First-principles data

Q: What does hybrid DFT (HSE06) give for a nearest-neighbor Y$_{Zr}$–F$_{O}$ pair in HfZrO$_{4}$ (hafnium zirconate) (Pc, monoclinic) (chemically ordered alloy, most stable configuration at every charge state) (remark: not checked against measurements)?
A: The defect level E(0/-2) − E$_{v}$, hydrostatic strain with ΔV/V₀ = -1.5% is 5.487 eV, the defect level E(0/-2) − E$_{v}$, hydrostatic strain with ΔV/V₀ = +1.5% is 5.406 eV, the (0/-2) charge transition level above the VBM at -2% biaxial strain in the (001) plane is 5.413 eV, the (0/-2) charge transition level above the VBM at +2% biaxial strain in the (001) plane is 5.465 eV, the (0/-2) charge transition level above the VBM at -1% strain under uniaxial stress along [100] is 5.420 eV and the (0/-2) charge transition level above the VBM at +1% strain under uniaxial stress along [100] is 5.466 eV.

Q: What does hybrid DFT (HSE06) give for vanadium substituting for Si next to a Si antisite on the C site in 4H-carborundum (P6$_{3}$mc, hexagonal) (ground-state configuration in each charge state) (remark: not checked against measurements)?
A: The defect level E(0/-1) − E$_{v}$, hydrostatic strain with ΔV/V₀ = -1.5% is 2.271 eV, the defect level E(0/-1) − E$_{v}$, hydrostatic strain with ΔV/V₀ = +1.5% is 2.196 eV, the (0/-1) charge transition level above the VBM at -2% biaxial strain in the (001) plane is 2.202 eV, the (0/-1) charge transition level above the VBM at +2% biaxial strain in the (001) plane is 2.074 eV, the (0/-1) charge transition level above the VBM at -1% strain under uniaxial stress along [100], most favorable defect orientation is 2.178 eV and the (0/-1) charge transition level above the VBM at +1% strain under uniaxial stress along [100], most favorable defect orientation is 2.185 eV.

Task: estimate the hybrid DFT (HSE06) result for F on O's site next to Zr on La's site in hexagonal La2O3 (P-3m1) (in its lowest form at each charge) (remark: the supercell may bias an open shell's anisotropy; not checked against measurements).
Answer: defect level E(+1/0) − E$_{v}$, hydrostatic strain with ΔV/V₀ = -1.5% 4.691 eV, defect level E(+1/0) − E$_{v}$, hydrostatic strain with ΔV/V₀ = +1.5% 4.658 eV, (+1/0) charge transition level above the VBM at -1% strain under uniaxial stress along [100], most favorable defect orientation 4.648 eV and (+1/0) charge transition level above the VBM at +1% strain under uniaxial stress along [100], most favorable defect orientation 4.648 eV

Q: What does hybrid DFT (HSE06) give for a nearest-neighbor V$_{O}$–Ti$_{Hf}$ pair in zircon-type hafnium(IV) silicate (ground-state configuration in each charge state) (remark: the supercell may bias an open shell's anisotropy; its two charges lie on unlike sites or axes; not checked against measurements)?
A: The defect level E(+2/+1) − E$_{v}$, hydrostatic strain with ΔV/V₀ = -1.5% is 3.006 eV, the defect level E(+2/+1) − E$_{v}$, hydrostatic strain with ΔV/V₀ = +1.5% is 2.870 eV, the (+2/+1) charge transition level above the VBM at -2% biaxial strain in the (001) plane is 3.022 eV, the (+2/+1) charge transition level above the VBM at +2% biaxial strain in the (001) plane is 2.835 eV, the (+2/+1) charge transition level above the VBM at -1% strain under uniaxial stress along [100], most favorable defect orientation is 2.979 eV and the (+2/+1) charge transition level above the VBM at +1% strain under uniaxial stress along [100], most favorable defect orientation is 2.931 eV.

Task: estimate the hybrid DFT (HSE06) result for a nearest-neighbor V$_{O}$–N$_{O}$ pair in cubic scandium sesquioxide (Ia-3, cubic) (ground-state configuration in each charge state) (remark: the supercell may bias an open shell's anisotropy; not checked against measurements).
Answer: defect level E(0/-1) − E$_{v}$, hydrostatic strain with ΔV/V₀ = -1.5% 4.565 eV, defect level E(0/-1) − E$_{v}$, hydrostatic strain with ΔV/V₀ = +1.5% 4.547 eV, charge transition level ε(0/-1) relative to the VBM at -2% biaxial strain in the (001) plane, most favorable defect orientation 4.499 eV, charge transition level ε(0/-1) relative to the VBM at +2% biaxial strain in the (001) plane, most favorable defect orientation 4.449 eV, (0/-1) charge transition level above the VBM at -1% strain under uniaxial stress along [110], most favorable defect orientation 4.551 eV and (0/-1) charge transition level above the VBM at +1% strain under uniaxial stress along [110], most favorable defect orientation 4.542 eV

Q: What does hybrid DFT (HSE06) give for a nearest-neighbor Cd$_{Ga}$–Cd$_{Ga}$ pair in zinc-blende gallium monophosphide (F-43m, cubic) (ground-state configuration in each charge state) (remark: the pair may not be bound; not checked against measurements)?
A: The defect level E(-1/-2) − E$_{v}$, hydrostatic strain with ΔV/V₀ = -1.5% is 0.610 eV, the defect level E(-1/-2) − E$_{v}$, hydrostatic strain with ΔV/V₀ = +1.5% is 0.596 eV, the charge transition level ε(-1/-2) relative to the VBM at -2% biaxial strain in the (001) plane, most favorable defect orientation is 0.615 eV, the charge transition level ε(-1/-2) relative to the VBM at +2% biaxial strain in the (001) plane, most favorable defect orientation is 0.501 eV, the (-1/-2) charge transition level above the VBM at -1% strain under uniaxial stress along [110], most favorable defect orientation is 0.607 eV and the (-1/-2) charge transition level above the VBM at +1% strain under uniaxial stress along [110], most favorable defect orientation is 0.584 eV.

Task: estimate the hybrid DFT (HSE06) result for the point defect Fe$_{Sn}$ in rutile tin(IV) oxide (P4$_{2}$/mnm, tetragonal) (ground-state configuration in each charge state) (remark: the supercell may bias an open shell's anisotropy; not checked against measurements).
Answer: defect level E(+1/0) − E$_{v}$, hydrostatic strain with ΔV/V₀ = -1.5% 0.697 eV, defect level E(+1/0) − E$_{v}$, hydrostatic strain with ΔV/V₀ = +1.5% 0.526 eV, (+1/0) charge transition level above the VBM at +2% biaxial strain in the (001) plane 0.391 eV, (+1/0) charge transition level above the VBM at -1% strain under uniaxial stress along [100] 0.637 eV and (+1/0) charge transition level above the VBM at +1% strain under uniaxial stress along [100] 0.586 eV

Q: What does hybrid DFT (HSE06) give for S on N's site next to Si on B's site in BN (F-43m) (in its lowest form at each charge) (remark: the pair may not be bound; not checked against measurements)?
A: The defect level E(+2/+1) − E$_{v}$, hydrostatic strain with ΔV/V₀ = -1.5% is 4.279 eV, the defect level E(+2/+1) − E$_{v}$, hydrostatic strain with ΔV/V₀ = +1.5% is 4.263 eV, the charge transition level ε(+2/+1) relative to the VBM at -2% biaxial strain in the (001) plane, most favorable defect orientation is 4.177 eV, the charge transition level ε(+2/+1) relative to the VBM at +2% biaxial strain in the (001) plane, most favorable defect orientation is 4.069 eV, the (+2/+1) charge transition level above the VBM at -1% strain under uniaxial stress along [110], most favorable defect orientation is 4.206 eV and the (+2/+1) charge transition level above the VBM at +1% strain under uniaxial stress along [110], most favorable defect orientation is 4.205 eV.

Task: estimate the hybrid DFT (HSE06) result for Cl on O's site next to Fe on Ga's site in β-Ga2O3 (C2/m) (in its lowest form at each charge) (remark: the supercell may bias an open shell's anisotropy; not checked against measurements).
Answer: defect level E(+1/0) − E$_{v}$, hydrostatic strain with ΔV/V₀ = -1.5% 3.040 eV, defect level E(+1/0) − E$_{v}$, hydrostatic strain with ΔV/V₀ = +1.5% 2.959 eV, (+1/0) charge transition level above the VBM at -2% biaxial strain in the (001) plane 3.100 eV, (+1/0) charge transition level above the VBM at +2% biaxial strain in the (001) plane 2.791 eV, (+1/0) charge transition level above the VBM at -1% strain under uniaxial stress along [100] 3.013 eV and (+1/0) charge transition level above the VBM at +1% strain under uniaxial stress along [100] 2.983 eV

Q: What does hybrid DFT (HSE06) give for a nearest-neighbor La$_{Al}$–C$_{O}$ pair in sapphire (aluminum(III) oxide) (ground-state configuration in each charge state) (remark: the supercell may bias an open shell's anisotropy; its two charges lie on unlike sites or axes; not checked against measurements)?
A: The defect level E(0/-1) − E$_{v}$, hydrostatic strain with ΔV/V₀ = -1.5% is 4.540 eV, the defect level E(0/-1) − E$_{v}$, hydrostatic strain with ΔV/V₀ = +1.5% is 4.418 eV, the (0/-1) charge transition level above the VBM at -2% biaxial strain in the (001) plane is 4.800 eV, the (0/-1) charge transition level above the VBM at +2% biaxial strain in the (001) plane is 3.949 eV, the (0/-1) charge transition level above the VBM at -1% strain under uniaxial stress along [100], most favorable defect orientation is 4.623 eV and the (0/-1) charge transition level above the VBM at +1% strain under uniaxial stress along [100], most favorable defect orientation is 4.469 eV.

Task: estimate the hybrid DFT (HSE06) result for S on O's site next to interstitial H in monoclinic HfO2 (P21/c) (in its lowest form at each charge) (remark: not checked against measurements).
Answer: defect level E(+3/+1) − E$_{v}$, hydrostatic strain with ΔV/V₀ = -1.5% 1.809 eV, defect level E(+3/+1) − E$_{v}$, hydrostatic strain with ΔV/V₀ = +1.5% 1.898 eV, (+3/+1) charge transition level above the VBM at -2% biaxial strain in the (001) plane 1.996 eV, (+3/+1) charge transition level above the VBM at +2% biaxial strain in the (001) plane 1.791 eV, (+3/+1) charge transition level above the VBM at -1% strain under uniaxial stress along [100] 1.850 eV and (+3/+1) charge transition level above the VBM at +1% strain under uniaxial stress along [100] 1.853 eV